Calculated properties

When the (11-20) facet of Ti4C3O (R-3m) (7.6 Å film) is calculated with MACE-MPA-0 (machine-learned potential), the E_surf is 3.2 J/m^2.

We ran DFT (LDA) on the (110) facet of AlZn3 (P4/mmm) (11.8 Å film) (remark: doubtful: it includes the strain energy of another functional's geometry) and found that its E_surf is 1.2 J/m^2.

When the (110) facet of SnMgSr2 (Fm-3m) (14.2 Å film) is calculated with rev-vdW-DF2 (remark: doubtful: it includes the strain energy of another functional's geometry), the E_surf is 0.6 J/m^2.

When the (11-20) facet of In2Ag3Au3 (P3m1) (5.9 Å film) is calculated with PET-OMat-S (machine-learned potential), the E_surf is 0.5 J/m^2.

We ran vdW-DF3-opt1 on the (101) facet of Zn2Cu4Y (I4/mmm) (3.9 Å film) (remark: doubtful: it includes the strain energy of another functional's geometry) and found that its E_surf is 1.6 J/m^2.

We ran HSEsol+SOC on the (110) facet of Ir2Sc3Mg (P4/mmm) (6.6 Å film) (remark: doubtful: it includes the strain energy of another functional's geometry) and found that its E_surf is 1.6 J/m^2.

We ran DFT-PBEsol on the (110) facet of Heusler AlCu2Sc (8.7 Å film) and found that its E_surf is 1.7 J/m^2.

We ran SevenNet-l3i5 (machine-learned potential) on the (001) facet of In2Mg (C2/c) (6.9 Å film) (remark: doubtful) and found that its E_surf is 0.4 J/m^2.

We ran mBEEF on the (10-10) facet of OsScGe (P-62m) (18.0 Å film) (remark: doubtful: it includes the strain energy of another functional's geometry) and found that its E_surf is 2.2 J/m^2.

We ran MACE-MPA-0 (machine-learned potential) on the (110) facet of CoFe2Ge (F-43m) (8.0 Å film) and found that its E_surf is 1.8 J/m^2.

We ran hybrid DFT (HSE06) on the (110) facet of SnTa8 (I4/mmm) (20.8 Å film) (remark: doubtful: it includes the strain energy of another functional's geometry) and found that its E_surf is 3.1 J/m^2.

When the (11-20) facet of AlYCO (P6_3mc) (8.6 Å film) is calculated with r2SCAN+D3(BJ), the E_surf is 2.0 J/m^2.

When the (001) surface of CaLaSe2 (I41/amd) (11.9 Å film) is calculated with hybrid DFT (HSE06) (remark: doubtful: it includes the strain energy of another functional's geometry), the E_surf is 0.4 J/m^2.

We ran DFT (r2SCAN) on the (110) facet of L21 InAu2Gd (4.9 Å film) (remark: doubtful: it includes the strain energy of another functional's geometry) and found that its E_surf is 0.9 J/m^2.

When the (110) facet of In2Ba3Ge4 (C2/m) (8.4 Å film) is calculated with DFT (r2SCAN), the E_surf is 0.6 J/m^2.

When the (001) facet of CuNi (C2/m) (4.2 Å film) is calculated with PET-OMat-S (machine-learned potential), the E_surf is 1.9 J/m^2.

When the (110) surface of TaWSi4 (P4/mmm) (11.4 Å film) is calculated with DFT (LDA) (remark: doubtful: it includes the strain energy of another functional's geometry), the E_surf is 2.6 J/m^2.

We ran HSEsol on the (001) surface of CaLaCuTe3 (P21/m) (9.6 Å film) (remark: doubtful: it includes the strain energy of another functional's geometry) and found that its E_surf is 0.3 J/m^2.

We ran hybrid DFT (HSE06) on the (110) facet of TlHgKTe (F-43m) (5.7 Å film) (remark: doubtful: the cells may differ in a second way, such as a distortion that only some of them made, so their differences needn't come from the stated change) and found that its E_surf is 0.1 J/m^2.

When the (100) facet of Fe2SrNAs (Cmcm) (7.7 Å film) is calculated with DFT-PBEsol, the E_surf is 1.6 J/m^2.

We ran DFT-PBEsol on the (001) surface of Sr5Ga2 (C2/c) (12.1 Å film) and found that its E_surf is 0.6 J/m^2.

We ran SG4 on the (101) facet of Ga4CuY5 (P4/mmm) (13.7 Å film) (remark: doubtful: it includes the strain energy of another functional's geometry) and found that its E_surf is 1.4 J/m^2.

We ran PET-OMat-S (machine-learned potential) on the (100) facet of AlZn2CaSi (Imm2) (12.0 Å film) and found that its E_surf is 0.9 J/m^2.

When the (11-20) facet of TaSi2C3 (P3m1) (8.5 Å film) is calculated with PET-OMat-S (machine-learned potential), the E_surf is 1.2 J/m^2.